Computed values

| Crystal | Space group | System | Functional | Remark | Result |
|---|---|---|---|---|---|
| one Pt atom on free-standing monolayer 1H-WSe2 with one W vacancy | - | where it lands from above, in a periodic sheet of 80 atoms | HSE06+rVV10 on r²SCAN+rVV10 geometries | - | E_HOMO − E_vac (atom side) -5.22 eV; E_LUMO vs. vacuum level on the side with the atom -4.21 eV |
| gaseous indium trichloride (InCl3) | - | In atom (bonded to 3 Cl), isolated molecule | PBEsol ΔSCF on r²SCAN+rVV10 geometries | its lab check passed, but lacked some of these elements; its calibration, in a metal, may not carry over | In 3d5/2 BE (vs. E_vac, one-point calibration to experiment) 453.15 eV |
| the reaction Ru(C2H5)Cp(CO)2* → Ru(CH3CH)Cp(CO)2* + H* on Ru(10-15) | - | - | rev-vdW-DF2 | this method missed its lab check | E_TS − E_IS, with the adsorbed reactant as initial state 0.69 eV; E_TS relative to the gas-phase reactant -2.80 eV |
| amorphous multicomponent oxide with In, Ga and Zn cations in a mole ratio of 1:3:6 | - | O atom (bonded to 1 In and 3 Zn; 3.40 Å from the defect) at an O vacancy (charge +2; the missing O was bonded to 2 Ga and 2 Zn; nearest metals Zn at 2.4 Å, Ga at 2.4 Å, Zn at 2.5 Å, Ga at 3.0 Å and Zn at 3.1 Å) | LAK on r²SCAN geometries | such values missed their lab check; a learned potential made the glass | ¹⁷O C_Q 2.46 MHz |
| intermediate of the gas-phase silylation Mo(CH2CHCH2)Cp(CO)2 + Si2H6 → Mo(SiH3)Cp(CO)2 + SiH3CH2CHCH2 | - | singlet, whose only reacting bonds are the old Mo-C and the new Mo-Si, off the path | ωB97X-D3(BJ) | - | distance between the Si and C atoms that become bonded in the reaction 2.72 Å; MBO of the Si–C bond that forms in the reaction 0.10 |
| 2H-MoSe2 | P63/mmc | B on Se's site, with the pure elements as reservoirs | r²SCAN+rVV10 with HSE06 band edges | not checked against measurements | defect formation energy with E_F halfway between the VBM and CBM 3.12 eV; equilibrium charge state for a mid-gap Fermi level -1 e |
| gas-phase dissociation SnMe3(NSi2H6) → SnMe2(NSi2H6) + CH3 | - | - | PBE0-D3(BJ)//ωB97X-D3(BJ) | not checked against measurements | BDE at 0 K 2.87 eV |
| isolated system of one neutral sodium atom and one neutral chlorine atom | - | lowest-lying state found, unrestricted orbitals | scalar-relativistic r²SCAN | - | expectation value of the S² operator with the atoms 0.125 Å apart 1.00; expectation value of the S² operator with the atoms 0.15 Å apart 1.00; expectation value of the S² operator with the atoms 0.2 Å apart 1.00; expectation value of the S² operator with the atoms 0.25 Å apart 1.00; expectation value of the S² operator with the atoms 0.3 Å apart 1.00; expectation value of the S² operator with the atoms 0.35 Å apart 6.00 |
| BAs | F-43m, cubic | Frank partial of vacancy type, Burgers vector 1/3⟨111⟩, line along ⟨110⟩, fault plane (111), core structure: 5/7 ring, with every atom fourfold, dipole array with cores 14 Å apart | HSE06 on r²SCAN geometries | not checked against measurements; the cell has little or no gap, so it may not be converged; an electronic state is unsure | average line energy of the As- and B-terminated dislocation cores, sum of core, elastic strain and fault terms 2.044 eV/Å |
| WCl5 on dried a-SiO2, free OH density 1.4 × 10¹⁴ cm⁻², with strained, exposed Si | - | coverage 0.69 per nm², reacted: its W on 1 O, 1 of its Cl on 1 Si, inserted into a surface bond, and in the surface 1 Si-O bond opened | rev-vdW-DF2//r²SCAN+rVV10 | the same calculation in r2SCAN+rVV10 missed its lab check; one small patch, and a learned potential made the glass; the surface is metastable, as it has a lower form; other products may be lower | reactive adsorption energy relative to the gas-phase molecule (negative = exothermic) -1.78 eV |
| a stack of orthorhombic HfO2(100) on amorphous Al2O3 | - | interface 1 | TASK | one small model of the interface; the same calculation in HSE06 missed its lab check | valence band offset (VBM of orthorhombic HfO2 less that of amorphous Al2O3) -0.44 eV; conduction band offset (CBM of amorphous Al2O3 less that of orthorhombic HfO2) 0.75 eV |
| aqueous cleavage of the Si-O bond of Si(OH)-O at a corner of the prism Si6O9, on the edge between its two triangles, whose other corners bear H (a cluster model of SiO2) by water | - | associative reaction in pure water with 3 more waters included explicitly | r²SCAN-D4/SMD//B3LYP-D4 | this method missed its lab check; in ωB97M-V/SMD it lies below a neighboring minimum, so is no barrier from that side | relative Gibbs energy of TS2 (2 H transfers, 25 °C, separated reactants = 0) 59.6 kJ mol⁻¹ |
| amorphous multicomponent oxide with In, Ga and Zn cations in a mole ratio of 4:1:1 | - | O atom (of a hydroxyl; neighbours In at 2.12 Å (which has 6 O), In at 2.27 Å (4 O), In at 2.48 Å (6 O); H at 0.987 Å; 0.99 Å from the defect) at interstitial H (charge -1; as a hydroxyl; nearest metals In at 2.3 Å, Zn at 2.4 Å, In at 2.5 Å, Zn at 2.5 Å and In at 2.7 Å) | r²SCAN ΔSCF | a learned potential made the glass; it may ionize in a larger cell; metals trap two of the electrons, and in HSE06 such forms are almost never as stable as charge +1; without the cell's charged background, about 0.2 eV higher per unit of positive charge | E_B(O 1s) − ⟨E_B(O 1s, defect-free film)⟩ 0.72 eV |
| vacancy-compensated Y-doped Pca2₁ HfO2, Y on 6.25% of cation sites and vacancies on 1.56% of O sites | - | (001) thin film under +1% biaxial strain, one quasirandom Hf30Y2O63 supercell | r²SCAN+rVV10 | not checked against measurements | average clamped static dielectric constant 22.0; clamped out-of-plane dielectric constant of the film (static) 22.8; direction-averaged optical permittivity 4.66; ε_11^S (static, a = long axis) 19.4; static relative permittivity ε_r along the b axis at constant strain 23.8; static relative permittivity ε_r along the polar c-axis at constant strain 22.8 |
| GaN | - | hydrogen in an interstitial position, charge +1, C3v symmetry, local vibrational mode: the highest of 2, mainly a stretch of N-H | PBEsol at r²SCAN's lattice | - | ω_harm 3458 cm⁻¹ |
| Si | - | pair made of substitutional tin and nitrogen in an interstitial position, charge 0, spin 1/2, about Cs symmetry, nucleus: Sn with 4 Si at 2.55 to 2.64 Å, part of the defect, 3.22 Å from the atom with the most spin | PBEsol on HSE06 geometries | sensitive to the k-mesh | atomic spin population (Voronoi partitioning) 0.032 electrons |